Computed values

Calculations on AlSiTe (No. 166) with r2SCAN yield a volume of 28.0 Å³/atom. With r2SCAN, we obtain for MgBeSi$_2$P$_4$ (No. 82) a volume of 18.8 Å³/atom. With r2SCAN, we obtain for LaBiF$_6$ (No. 38) a volume of 13.9 Å³/atom. Calculations on CoRu (Pmma) with r2SCAN yield a volume of 12.1 Å³/atom.